Calculated properties

| compound | case | method | remark | result |
|---|---|---|---|---|
| gas-phase oxidative addition Mo(EtCp)2 + Si2H6 → Mo(EtCp)2(SiH3)2 | - | ωB97X-D3(BJ) | - | entropy change of the reaction at 298 K and 1 bar -209.1 J/(mol K); ZPE correction to ΔH_rxn 19.6 kJ/mol |
| the gas-phase ligand exchange InCl3 + SiH(CH3)3 → InHCl2 + SiCl(CH3)3 | - | ωB97X-D3(BJ) | - | entropy change of the reaction at 298 K and 1 bar 6.9 J/(mol K); ZPE correction to ΔH_rxn -3.7 kJ/mol |
| addition reaction MoO2(acac)2 + SiH4 → Mo(SiH3O)(acac)2(OH) in the gas phase | acac: acetylacetonate | ωB97X-D3(BJ) | - | entropy change of the reaction at 298 K and 1 bar -122.4 J/(mol K); ZPE correction to ΔH_rxn 14.0 kJ/mol |
| the gas-phase protolysis Ti(OH)2Br2 + H2O → Ti(OH)3Br + HBr | - | ωB97X-D3(BJ) | - | entropy change of the reaction at 298 K and 1 bar 3.5 J/(mol K); ZPE correction to ΔH_rxn -8.8 kJ/mol |
| abstraction reaction WCl5 + GeH3 → WCl4 + GeH3Cl in the gas phase | - | ωB97X-D3(BJ) | - | entropy change of the reaction at 298 K and 1 bar 7.6 J/(mol K); ZPE correction to ΔH_rxn 7.1 kJ/mol |
| the gas-phase protolysis Sn(CH3)(NH2)3 + NH3 → Sn(NH2)4 + CH4 | - | ωB97X-D3(BJ) | - | entropy change of the reaction at 298 K and 1 bar -27.3 J/(mol K); ZPE correction to ΔH_rxn 0.3 kJ/mol |
| reaction of WO2Cl2 with CH3CH2OH to form WO2(CH3CH2O)Cl and HCl in the gas phase | - | ωB97X-D3(BJ) | - | entropy change of the reaction at 298 K and 1 bar -15.3 J/(mol K); ZPE correction to ΔH_rxn -10.2 kJ/mol |
| reaction of RhCl(CO)2 with CH3SH to form Rh(CH3S)(CO)2 and HCl in the gas phase | - | ωB97X-D3(BJ) | - | entropy change of the reaction at 298 K and 1 bar -37.1 J/(mol K); ZPE correction to ΔH_rxn -4.9 kJ/mol |
| gas-phase ligand exchange Mo((CH3)3CN)2(N(CH3)2)2 + AlH(CH3)2 → MoH((CH3)3CN)2(N(CH3)2) + Al(N(CH3)2)(CH3)2 | - | ωB97X-D3(BJ) | - | entropy change of the reaction at 298 K and 1 bar -9.0 J/(mol K); ZPE correction to ΔH_rxn 6.8 kJ/mol |
| insertion channel of the gas-phase SiF2 + VOCl3 reaction leading to VO(SiClF2)Cl2 | - | ωB97X-D3(BJ) | a species has a lower, rearranged form | entropy change of the reaction at 298 K and 1 bar -158.0 J/(mol K); ZPE correction to ΔH_rxn 6.4 kJ/mol |
| the gas-phase oxidative addition NiCl2 + SiH2Cl2 → NiH(SiHCl2)Cl2 | - | ωB97X-D3(BJ) | spin-contaminated; a species has a lower, rearranged form; a species is a high-lying singlet, not what would really form | entropy change of the reaction at 298 K and 1 bar -133.5 J/(mol K); ZPE correction to ΔH_rxn -7.3 kJ/mol |
| gas-phase oxidative addition WCp2 + Cl2 → WCp2Cl2 | - | ωB97X-D3(BJ) | - | entropy change of the reaction at 298 K and 1 bar -174.4 J/(mol K); ZPE correction to ΔH_rxn 16.0 kJ/mol |
| the gas-phase ligand exchange WH2F4 + SiH4 → WH3F3 + SiH3F | - | ωB97X-D3(BJ) | - | entropy change of the reaction at 298 K and 1 bar 28.0 J/(mol K); ZPE correction to ΔH_rxn 0.5 kJ/mol |
| gas-phase oxidative addition IrCp + HI → IrHCpI | - | ωB97X-D3(BJ) | - | entropy change of the reaction at 298 K and 1 bar -168.2 J/(mol K); ZPE correction to ΔH_rxn 14.9 kJ/mol |
| reaction of Ir(EtCp)(CO)2 with CH3 in the gas phase to form Ir(cyclo[C(CH2CH2)CHCHCHCH])(CO)2 + CH4 | - | ωB97X-D3(BJ) | - | entropy change of the reaction at 298 K and 1 bar -1.0 J/(mol K); ZPE correction to ΔH_rxn 0.0 kJ/mol |
| the gas-phase abstraction Cu(iPr-amd) + H → Cu(CH3CH(CH3)NC(CH2)NCH(CH3)CH3) + H2 | iPr-amd: N,N'-diisopropylacetamidinate | ωB97X-D3(BJ) | - | entropy change of the reaction at 298 K and 1 bar 16.5 J/(mol K) |
| the gas-phase ligand exchange RuOF4 + Al(C2H5)3 → RuO(C2H5)F3 + Al(C2H5)2F | - | ωB97X-D3(BJ) | - | entropy change of the reaction at 298 K and 1 bar 13.2 J/(mol K); ZPE correction to ΔH_rxn 4.3 kJ/mol |
| reaction of W(CH3)4(OH)2 with H2O to form W(CH3)3(OH)3 and CH4 in the gas phase | - | ωB97X-D3(BJ) | - | entropy change of the reaction at 298 K and 1 bar -6.9 J/(mol K); ZPE correction to ΔH_rxn 1.8 kJ/mol |
| gas-phase protolysis Pt(MeCp)(CH3)3 + CH3C(O)OH → Pt(CH3C(O)O)(MeCp)(CH3)2 + CH4 | - | ωB97X-D3(BJ) | - | entropy change of the reaction at 298 K and 1 bar -44.3 J/(mol K); ZPE correction to ΔH_rxn -3.6 kJ/mol |
| the gas-phase ligand exchange Ta((CH3)3CN)(N(CH3)2)3 + Si2H6 → TaH((CH3)3CN)(N(CH3)2)2 + CH3N(CH3)SiH2SiH3 | - | ωB97X-D3(BJ) | - | entropy change of the reaction at 298 K and 1 bar 46.0 J/(mol K) |
| TaHCl4 + BH3 → TaH2Cl3 + BH2Cl (gas-phase ligand exchange) | - | ωB97X-D3(BJ) | - | entropy change of the reaction at 298 K and 1 bar 17.0 J/(mol K); ZPE correction to ΔH_rxn 2.6 kJ/mol |
| vapor-phase conversion of Ga(CH3)3 to Ga(N(CH3)2)(CH3)2 by protonolysis with HN(CH3)2 (byproduct CH4) | - | ωB97X-D3(BJ) | - | entropy change of the reaction at 298 K and 1 bar -36.9 J/(mol K); ZPE correction to ΔH_rxn -1.7 kJ/mol |
| reaction of Ti(NH2)2Cl2 with NH3 to form Ti(NH2)3Cl and HCl in the gas phase | - | ωB97X-D3(BJ) | - | entropy change of the reaction at 298 K and 1 bar -10.2 J/(mol K); ZPE correction to ΔH_rxn -9.4 kJ/mol |
| gas-phase ligand exchange Ti(N(CH3)2)2Cl2 + SiH3N(CH3)2 → Ti(N(CH3)2)3Cl + SiH3Cl | - | ωB97X-D3(BJ) | - | entropy change of the reaction at 298 K and 1 bar -31.6 J/(mol K); ZPE correction to ΔH_rxn -2.0 kJ/mol |